Calculated properties

Formula & System & Method & Remark & Isotropic ³³S hyperfine constant [MHz] & Uniaxial hyperfine constant (A∥ − a)/2 of sulfur-33 [MHz] \\
\hline
monoclinic HfO$_2$ & S–vacancy defect pair (S$_{\mathrm{O}}$–V$_{\mathrm{O}}$), charge +1, spin 1/2, on the O site with 3 Hf at a mean 2.08 Å and the O site with 3 Hf at a mean 2.08 Å, about C1 symmetry, nucleus: S with 4 Hf at 2.37 to 2.94 Å, part of the defect, 3.82 Å from the atom with the most spin & DD-PBE0 on HSE06 geometries & the isotropic part lacks core polarization & 34.5 & 3.03 \\